Calculated properties

Formula; System; Functional; Remark; Result
CH3CHCH2* → CH2CHCH2* + H* on Ir(211) precovered with 7.3 CO/nm²; in-plane cell area 1.09 nm²; harmonic transition-state theory on optB88-vdW//rev-vdW-DF2; "the same calculation in rev-vdW-DF2 missed its lab check on clean surfaces' barriers; the layer has a lower arrangement that the search missed; the barrier may be too high, as the path starts above the reactants' lowest state; the layer rearranges into a higher form than its reference, and a lower one may exist; any barrier to entering the layer is left out"; log10 of the reactive sticking probability at 300 °C, assuming no blocking by the layer 0.0
RhCl(CO)2* → Rh(CO)2* + Cl* on Rh(211) precovered with 3.7 Si/nm²; in-plane cell area 1.07 nm²; harmonic transition-state theory on rev-vdW-DF2; "this method missed its lab check on clean surfaces' barriers; no saddle, as the path falls straight to the products; may be too fast, as any rise to the separated fragments isn't counted"; base-10 logarithm of the reactive sticking coefficient at 300 °C 0.0
the reaction AlI3* → AlI2* + I* on Al/Sc-terminated Al3Sc(111) precovered with 2.5 acac per nm²; 2.03 nm² cell, acac: acetylacetonate; harmonic transition-state theory on r2SCAN+rVV10//rev-vdW-DF2; "the same calculation in rev-vdW-DF2 missed its lab check on clean surfaces' barriers; the layer rearranges into a higher form than its reference, and a lower one may exist; any barrier to entering the layer is left out; may be too fast, as any rise to the separated fragments isn't counted"; log10 of the reactive sticking probability at 300 °C, assuming no blocking by the layer 0.0
the reaction MoHCp(CO)3* → MoH(cyclo[CCHCHCHCH])(CO)3* + H* on Mo(110) precovered with 11.4 H per nm²; 1.75 nm² cell; harmonic transition-state theory on RPBE//rev-vdW-DF2; "the barrier may be far too high, as the path may not begin at the reactant's lowest pose; may be too fast, as any rise to the separated fragments isn't counted"; log10 of the reactive sticking probability at 300 °C, assuming no blocking by the layer -7.6
reaction SiH3CH3* → CH3* + SiH3* on Si-terminated CoSi2(111) precovered with 2.7 Me-amd per nm²; 1.49 nm² cell, Me-amd: N,N'-dimethylacetamidinate; harmonic transition-state theory on optB88-vdW//rev-vdW-DF2; "the same calculation in rev-vdW-DF2 missed its lab check on clean surfaces' barriers; the layer has a lower arrangement that the search missed; counts from the reactant's rearranged layer; the top may be too high, as its layer is in a higher form than the reactant's; the barrier may be too low, as DFT didn't follow the whole path"; log10 of the reactive sticking probability at 300 °C, assuming no blocking by the layer -16.1
the reaction NiCp2* → Ni(cyclo[CCHCHCHCH])(Cp)* + H* on Ni/Si-terminated NiSi(111) precovered with 7.8 Ni per nm²; 1.54 nm² cell; harmonic transition-state theory on optB88-vdW//rev-vdW-DF2; "the same calculation in rev-vdW-DF2 missed its lab check on clean surfaces' barriers; the barrier may be far too high, as the path may not begin at the reactant's lowest pose; may be too fast, as any rise to the separated fragments isn't counted"; base-10 logarithm of the reactive sticking coefficient at 300 °C 0.0
SiH3Cl* → SiH2Cl* + H* on Si-terminated PtSi(011) (b < a < c) with 6.3 Cl nm⁻² preadsorbed; in-plane cell area 1.58 nm²; harmonic transition-state theory on RPBE//rev-vdW-DF2; -; log10 of the reactive sticking probability at 300 °C, assuming no blocking by the layer -18.5
dissociation of adsorbed SiH3N(CH3)2 into adsorbed N(CH3)2 and SiH3 on Si-terminated TaSi2(10-12) with 6.5 preadsorbed I atoms per nm²; in-plane cell area 1.53 nm²; harmonic transition-state theory on r2SCAN+rVV10//rev-vdW-DF2; "the same calculation in rev-vdW-DF2 missed its lab check on clean surfaces' barriers; the surface itself rearranges; the layer rearranges into a higher form than its reference, and a lower one may exist; the search may have missed a lower arrangement of the layer; may be too fast, as any rise to the separated fragments isn't counted"; log10 of the reactive sticking probability at 300 °C, assuming no blocking by the layer -30.3
AlH(CH3)2* → AlH(CH3)* + CH3* on Cl-precovered (7.8 nm⁻²) Al/Ir-terminated IrAl(110); in-plane cell area 1.02 nm²; harmonic transition-state theory on rev-vdW-DF2; "this method missed its lab check on clean surfaces' barriers; the saddle has no imaginary mode on a rigid slab; the surface itself rearranges; the layer rearranges into a higher form than its reference, and a lower one may exist; the barrier may be too low, as DFT didn't follow the whole path; any barrier to entering the layer is left out"; log10 of the reactive sticking probability at 300 °C, assuming no blocking by the layer 0.0
Cl transfer to the surface (Al(CH3)2Cl* → Al(CH3)2* + Cl*) on the Al-terminated RuAl(100) slab with a preadsorbed F layer of 13.0 atoms nm⁻²; in-plane cell area 1.07 nm²; harmonic transition-state theory on optB88-vdW//rev-vdW-DF2; "the same calculation in rev-vdW-DF2 missed its lab check on clean surfaces' barriers; the layer rearranges into a higher form than its reference, and a lower one may exist; any barrier to entering the layer is left out; may be too fast, as any rise to the separated fragments isn't counted"; log10 of the reactive sticking probability at 300 °C, assuming no blocking by the layer 0.0
surface reaction SiH3CH3* → SiH2CH3* + H* on silicon-terminated NbSi2(10-12) precovered with 3.9 N(CH3)2/nm²; in-plane cell area 1.53 nm²; harmonic transition-state theory on r2SCAN+rVV10//rev-vdW-DF2; "the same calculation in rev-vdW-DF2 missed its lab check on clean surfaces' barriers; the layer rearranges into a higher form than its reference, and a lower one may exist; any barrier to entering the layer is left out"; log10 of the reactive sticking probability at 300 °C, assuming no blocking by the layer -2.6
the reaction Al(N(CH3)2)3* → Al(N(CH3)2)2* + N(CH3)2* on Al/Ni-terminated NiAl(110) precovered with 2.4 Me-amd per nm²; 1.64 nm² cell, Me-amd: N,N'-dimethylacetamidinate; harmonic transition-state theory on RPBE//rev-vdW-DF2; "the saddle has no imaginary mode on a rigid slab; any barrier to entering the layer is left out; may be too fast, as any rise to the separated fragments isn't counted"; log10 of the reactive sticking probability at 300 °C, assuming no blocking by the layer -40.6